First-principles data

barium gold zinc germanide (BaAuZnGe₂) [I4mm]
functional: r²SCAN+SOC
energy of formation: -0.46 eV per atom

intermetallic ScAgCuIn [F4̄3m]
functional: RPA@r²SCAN
energy of formation: -0.31 eV per atom

lithium barium phosphide (LiBaP) [P6̄m2]
functional: AM05
energy of formation: -0.87 eV per atom

AgCuTlInTe4 [I-4]
functional: DFT (LDA)
energy of formation: -0.15 eV per atom